DFT results

HSE06 gives Li substituting for Ga (LiGa) in β-Ga₂O₃ (lowest-energy configuration for each charge state) (remark: the supercell may bias an open shell's anisotropy; not checked against measurements) a change in formation energy at a hydrostatic volume change of -1.5% (charge 0) of 43 meV, a change in formation energy at a hydrostatic volume change of +1.5% (charge 0) of -51 meV, a change in formation energy at -2% biaxial strain in the (001) plane (charge 0) of 98 meV, a change in formation energy at +2% biaxial strain in the (001) plane (charge 0) of -176 meV, a change in formation energy at -1% strain under uniaxial stress along [100] (charge 0) of 40 meV and a change in formation energy at +1% strain under uniaxial stress along [100] (charge 0) of -42 meV. transition-state theory on rev-vdW-DF2//r2SCAN+rVV10 predicts that tris(tert-butoxy)(hydroxy)silane adsorbed on amorphous Si3N4 with 4.3 NH2 and 4.3 NH per nm² (1.16 nm² cell) (remark: not checked against measurements; crowded by its periodic images; one patch of a glass that a learned potential made; the slab has a lower form) has a Arrhenius activation energy of molecular desorption (250 °C) of 1.23 eV, a log10 of the rate constant of molecular desorption in s⁻¹ (150 °C) of 5.0, a log10 of the rate constant of molecular desorption in s⁻¹ (250 °C) of 7.8, a log10 of the rate constant of molecular desorption in s⁻¹ (350 °C) of 9.7 and a log10 of the rate constant of molecular desorption in s⁻¹ (450 °C) of 11.1. r2SCAN predicts that an O atom (bonded to 3 In and 1 Ga at 1.85 to 2.34 Å) in amorphous indium gallium zinc oxide with an atomic ratio of In:Ga:Zn = 4:1:1 (quenched structure 1, no defects) (remark: such values missed their lab check; a learned potential made the glass) has a quadrupole coupling C_Q of ¹⁷O of -2.51 MHz and a field-gradient asymmetry η of 0.76. transition-state theory on rev-vdW-DF2//r2SCAN+rVV10 gives the reaction Mg (adatom) + Al (top layer) → Mg (top layer) + Al (adatom) (an adatom's exchange into the top layer) on clean AlN(112̄0) surface (1.07 nm² surface cell) (remark: not checked against measurements) a log10 of the rate constant of crossing the barrier in s⁻¹ (1100 °C) of 7.3, a log10 of the rate constant of crossing the barrier in s⁻¹ (1350 °C) of 8.2 and a log10 of the rate constant of crossing the barrier in s⁻¹ (1600 °C) of 8.8.